| formula | space group | case | functional | remark | result |
|---|---|---|---|---|---|
| the gas-phase dissociative electron attachment e⁻ + ZrF2Cl2 → ZrFCl2 + F⁻ | - | - | PBE0-D3(BJ)//ωB97X-D3(BJ) | not checked against measurements | minimum energy thermochemically required for the reaction at 0 K 3.21 eV |
| Mo self-adatom on Mo(110) with 25 at.% Zn in the outermost layer | - | - | transition-state theory on PBEsol with r2SCAN+rVV10's prefactor | not checked against measurements; the added element's arrangement is assumed | k_hop per path along the easiest direction (T = 25 °C) 1.8e-12 s⁻¹; k_hop per path along the easiest direction (T = 100 °C) 1.4e-07 s⁻¹; k_hop per path along the easiest direction (T = 250 °C) 0.051 s⁻¹; k_hop per path along the easiest direction (T = 400 °C) 62 s⁻¹ |
| InGaZnO₄ with an amorphous structure | - | O atom (bonded to 2 In and 2 Ga; to 2 In and 1 Ga without the defect; 3.98 Å from the defect) at interstitial H (charge -1; as a hydroxyl; nearest metals Ga at 2.4 Å, Zn at 2.6 Å, In at 2.8 Å, Ga at 3.1 Å and Zn at 3.3 Å) | HSE06 on r2SCAN geometries | such values missed their lab check; a learned potential made the glass; metals trap two of the electrons, and in HSE06 such forms are almost never as stable as charge +1; includes a lasting rearrangement of the glass | ¹⁷O QCC (C_Q) 3.17 MHz |
| substrate-free Hf₀.₅Zr₀.₅O₂ film 8 cation layers thick, cut parallel to the (112) plane of the tetragonal P42/nmc crystal | - | indexed using lattice parameters 3.6, 3.6 and 5.2 Å, alternating planes of hafnium and zirconium, uptake of 2 H₂O per 37 Å² cell on each face | r2SCAN+rVV10 | not checked against measurements; it may have no barrier to the lower form; only metastable | cation layer 1–2 spacing (surface layer = 1, avg. of both sides) 1.654 Å; cation layer 2–3 spacing (surface layer = 1, avg. of both sides) 1.875 Å; cation layer 3–4 spacing (surface layer = 1, avg. of both sides) 1.829 Å; cation layer 4–5 spacing (surface layer = 1, avg. of both sides) 1.757 Å |
| Si4O5N2 on Si(001) | - | Si dangling bond (backed by three Si, a centre of the Pb family) near the interface, 0.9 Å into the Si from interface 1, total charge 0, reaction: Si• + HF → Si-F + H | hybrid DFT (HSE06) | one path at one site in one model; a route with other bond changes is lower; the released atom ends up bonded, not free; an end point may not be fully relaxed; more than one step, with one saddle converged; not checked against measurements | transition-state energy relative to the isolated neutral dangling bond and gas-phase HF 1.43 eV |
| rock salt GaN with Mg on 12.5% of the cation sites and Hf on 12.5% of the cation sites | - | stress-free, one quasi-random Ga36Mg6Hf6N48 cell | DFT (PBEsol) | not checked against measurements | lattice constant a 4.288 Å |
| the (210) twin boundary in MnP-type NiSi | - | - | DFT (r2SCAN) | not checked against measurements | ideal work of separation 3.26 J/m² |
| clean GaN(0001)-2×2 with Ga adatoms | - | reaction GeH4(g) → GeH3* + H* (dissociative adsorption; GeH3 goes to the Ga rest atom and H to the Ga adatom) at an adatom and the nearest rest atom (bare Ga and bare Ga), 1.05 nm² cell | rev-vdW-DF2//r2SCAN+rVV10 | not checked against measurements | reactant adsorption energy (negative if bound) -0.44 eV; energy of reaction, from isolated reactants to product -1.50 eV |
| p-OSG (SiCOH) with 2 CH3 per 3 Si (cell composition Si₂₇C₁₈O₄₅H₅₄) | - | one He atom, at the limiting aperture of a single model cell, centered 3.19 Å from the closest atom of the undeformed glass, with a nearest contact of 3.22 Å from diffusant He to network H | r2SCAN on r2SCAN+rVV10 geometries | not checked against measurements; the glass is a bond-switching model | permeation barrier (highest point on the lowest-barrier path through the glass, relative to the free gas) 0.00 eV; ETS − E_min for diffusion (TS: highest point of the easiest path through the glass, min: lowest-energy site) 0.00 eV |
| Si(111) with one H bonded to every outermost Si atom | - | etch step (*Si)3SiH + HF(g) → (*Si)3SiF + H2(g) (HF replacing H), surface unit cell of 1.15 nm² | r2SCAN+rVV10 | - | interatomic Si-F distance in the activated complex (bond made by the reaction) 2.05 Å; H-H distance at the transition state (a bond that the reaction forms) 0.95 Å; fluorine-hydrogen distance in the transition-state geometry, for the bond that breaks 1.24 Å; silicon-hydrogen distance in the transition-state geometry, for the bond that breaks 1.73 Å; lower-bound estimate of the imaginary harmonic frequency at the transition state 1005 cm^-1 |
| the reaction Ru(C6H6)(tmm)(g) + 2 CH3OH(g) → Ru(s) + 5 C2H4(g) + 2 CO(g) | - | tmm: trimethylenemethane | r2SCAN+rVV10//rev-vdW-DF2 | this method missed its lab check, putting depositions too far uphill | ZPE-uncorrected reaction energy (electronic energies only) 3.04 eV; ΔG_rxn (200 °C, each gas at 1 bar) -0.54 eV; ΔG_rxn (300 °C, each gas at 1 bar) -1.20 eV; ΔG_rxn (400 °C, each gas at 1 bar) -1.85 eV |
| H₂O adsorbed on hydroxylated m-ZrO₂(1̄11), 4.5 bridging OH nm⁻² | - | associative (non-dissociative) adsorption at 0.75 nm⁻² | RPBE-D3//r2SCAN+rVV10 | not checked against measurements; a bond of the surface opens | adsorption energy (negative if bound) -1.00 eV |
| wurtzite ZnO | P63mc | interstitial B, in the lowest form on its migration path | DFT (r2SCAN) | not checked against measurements | lowest principal value of the defect elastic dipole, q = +3, Fermi energy at the valence-band maximum (expansion positive) 25.7 eV; intermediate principal value of the elastic dipole tensor (positive = expansive) for charge state +3, Fermi level at the VBM 26.0 eV; most positive principal value of the elastic dipole tensor for charge state +3, Fermi level pinned at the VBM (positive for an expansive defect) 26.0 eV |
| amorphous InGaZnO_x (In/Ga/Zn molar ratio 2/1/2) | - | Zn atom (neighbours O at 1.91, 2.04 and 2.04 Å; H at 1.71 Å; nearest metal Zn at 2.78 Å; 1.71 Å from the defect) at an O vacancy holding two H (charge +2; as one H on metal and a hydroxyl; the missing O was bonded to 1 In, 1 Ga and 2 Zn; nearest metals Zn at 1.8 Å, Zn at 2.0 Å, Ga at 2.2 Å, In at 2.9 Å and Zn at 3.3 Å) | LAK ΔSCF on r2SCAN geometries | not checked against measurements; a learned potential made the glass; without the cell's charged background, about 0.2 eV higher per unit of positive charge | Zn 2p chemical shift in binding energy, referenced to the average of all Zn sites in the defect-free film 0.50 eV |
| anatase TiO₂ co-doped with 1 La and 1 Sb on Ti sites per 8 formula units | - | relaxed to zero stress, lowest-energy configuration sampled, SG P1 | DD-PBE0 on r2SCAN+rVV10 geometries | not checked against measurements | calculated E_gap 3.78 eV |
| polar dissociation of an isolated HfCl(NH₂)₃ molecule to HfCl(NH₂)₂⁺ and NH₂⁻ by electron impact | - | - | CCSD(T)//ωB97X-D3(BJ) | not checked against measurements | minimum energy thermochemically required for the reaction at 0 K 10.35 eV |
| extra F atom on the surface of free-standing puckered monolayer SnS | - | - | r2SCAN+rVV10+SOC | such values missed their lab check | (1-/1+) level relative to the valence band maximum 0.66 eV; (1-/1+) level's depth below the conduction band minimum 1.12 eV; vacuum-referenced (+1/-1) charge transition level -4.30 eV |
| MeOH adsorbed on amorphous SiO2 with 2.1 OSiMe3 and 2.1 OH per nm² | - | associative (non-dissociative) adsorption at 0.69 nm⁻² | r2SCAN+rVV10 | distant slab atoms move, so it may depend on the cell's size; one small patch, and a learned potential made the glass; the surface is metastable, as it has a lower form | Q_Bader(adsorbate), net 0.02 e; adsorption-induced vacuum level shift -0.13 eV |
| Ge dangling bond backed by two Si and one Ge near the interface of SiO₂ on relaxed Si₀.₅Ge₀.₅(001) | - | 0.9 Å into the Si0.5Ge0.5 from interface 1, total charge 0, reaction: Ge• + HF → Ge-F + H | DFT (r2SCAN) | one path at one site in one model; the released atom ends up bonded, not free; the products have a lower arrangement; not checked against measurements | energy of the transition state relative to the final state 0.95 eV; reaction energy 0.27 eV |
| perovskite (SrTiO₃)_4 containing 1 substitutional Hf at Ti positions | - | (001) layer biaxially strained by 0%, P1 space group, pseudocubic a axis no longer than b | DFT (PBEsol) | the same calculation in PBEsol on the r2SCAN+rVV10 structure missed its lab check; for one orientation of the dopants | ε∞ along a 5.51; ε∞ (E ∥ b) 5.52; high-frequency dielectric constant along c 5.43 |
| amorphous InGaZnO_x (In/Ga/Zn molar ratio 3/1/2) | - | O atom (bonded to 2 In and 1 Ga; 2.51 Å from the defect) at an O vacancy (charge 0; the missing O was bonded to 1 In, 2 Ga and 1 Zn; nearest metals In at 1.7 Å, Ga at 2.0 Å, Zn at 2.1 Å, Ga at 2.2 Å and In at 3.7 Å) | HSE06 on r2SCAN geometries | such values missed their lab check; a learned potential made the glass; it may ionize in a larger cell; the sign means little, as η is near 1 | ¹⁷O QCC (C_Q) 4.23 MHz |
| gas-phase dissociative electron attachment e⁻ + GaMe(NHMe) → Ga(NHMe) + CH3⁻ | - | - | CCSD(T)//ωB97X-D3(BJ) | not checked against measurements | minimum energy thermochemically required for the reaction at 0 K 1.06 eV |
| single Pt atom on freestanding 1T-SnS₂ monolayer with one S vacancy in the top S layer | - | - | r2SCAN+rVV10 | this method missed its lab check | depth of the deepest binding site below the free-atom energy (positive if bound) 6.60 eV; transition-state energy for penetration relative to the free atom -4.44 eV; energy at the most stable site relative to bulk Pt -0.49 eV; energy relative to bulk Pt at the transition state for passing through 1.67 eV; energy at the most stable site relative to an adatom on the pristine sheet -1.64 eV; energy difference between the penetration transition state and an adatom on the pristine sheet, positive if the transition state is higher 0.53 eV |
| gaseous In(SiMe3)Cl2⁻ | - | doublet, anion of: dichloro(trimethylsilyl)indium | ωB97X-D3(BJ) | - | In–Si interatomic distance 2.584 Å; centre-to-ligand In–Cl distance 2.475 Å; Cl–In–Cl angle 105 degrees; θ_min(Cl–In–Si) 101 degrees; maximum Cl–In–Si valence angle 103 degrees |
| Nb dopant on the Zr site at the 180° (010) domain wall in orthorhombic Pca2_1 ZrO₂ | - | defect of charge +1 at (0, 0, 0) in paraelectric parent coordinates, one per 54 Å² of Pbca-like wall, tetragonal pattern inverted, polar layers unshifted | LDA on r2SCAN+rVV10 geometries | not checked against measurements; uncorrected for its images' field, which can attract the wall | domain-wall binding energy of the defect (positive = bound) -0.004 eV; absolute difference in defect energy between the two domains 0.001 eV |
| gas-phase abstraction Ir(EtCp)(cod) + CH3 → Ir(cyclo[C(CH2CH2)CHCHCHCH])(cod) + CH4 | - | cod: 1,5-cyclooctadiene | transition-state theory with Eckart tunneling on ωB97M-V//ωB97X-D3(BJ) | not checked against measurements | log10 of the ratio of reaction rate to collision rate at 100 °C in the high-pressure limit -11.0; log10 of the ratio of reaction rate to collision rate at 200 °C in the high-pressure limit -9.9; log10 of the ratio of reaction rate to collision rate at 300 °C in the high-pressure limit -9.0; log10 of the ratio of reaction rate to collision rate at 400 °C in the high-pressure limit -8.3 |
| gas-phase dissociative electron attachment e⁻ + HfMe(OMe) → HfMe + OCH3⁻ | - | - | CCSD(T)//ωB97X-D3(BJ) | not checked against measurements | minimum energy thermochemically required for the reaction at 0 K 3.75 eV |
| the reaction AlFI* → AlF* + I* on Al-terminated Al3Ta(110) | - | - | harmonic transition-state theory on rev-vdW-DF2 | this method missed its lab check on barriers; the saddle has no imaginary mode on a rigid slab | log10 of the forward rate constant in s⁻¹ at 200 °C 7.0; log10 of the forward rate constant in s⁻¹ at 300 °C 8.1; log10 of the forward rate constant in s⁻¹ at 400 °C 8.9; 300 °C reverse rate constant per site at unit coverages, log10(k/s⁻¹) 10.9 |
| extra Mg atom in amorphous fluorosilicate glass (SiOF) with 7% F | - | +2 charge state, Fermi level at the middle of the gap, averaged over supercells using the most stable site in each | PBEsol on r2SCAN geometries | not checked against measurements; the glass is a bond-switching model | dissolution energy relative to bulk Mg 0.09 eV; E_sol vs. isolated Mg atom -1.62 eV |
| dissociation of adsorbed AlCl₂F into adsorbed AlCl₂ and F on the Al/Co-terminated CoAl(110) surface | - | - | harmonic transition-state theory on rev-vdW-DF2 | this method missed its lab check on barriers; no saddle was found on the path | log10 of the forward rate constant in s⁻¹ at 200 °C 7.2; log10 of the forward rate constant in s⁻¹ at 300 °C 8.4; log10 of the forward rate constant in s⁻¹ at 400 °C 9.3; 300 °C reverse rate constant per site at unit coverages, log10(k/s⁻¹) 13.1; log10 of the reactive uptake coefficient per gas-surface collision at T = 300 °C 0.0 |
| SiH3OC(CH3)(CHC(CH3)(O)) adsorbed on Co/Si-terminated CoSi2(110) | - | - | rev-vdW-DF2 | a lower, chelated state may have been missed; some starts fell apart, so it may be short-lived | longest Si–H bond in the adsorbed species 1.49 Å |
| TS3 of the aqueous Si(NH₂)₂F-NHSiH₃ + OH⁻ reaction (Si–N cleavage, cluster model of SiN_x) | - | 2 further explicit waters, etchant at 1 mol/L, associative path; at this point: Si-N breaks and H transfer | ωB97M-V/SMD//B3LYP-D4 | - | bond order (Wiberg) of the Si–N linkage to the departing fragment 0.21; IAO charge on the central Si atom 1.82 e; IAO-derived partial atomic charge on the N being displaced -0.97 e |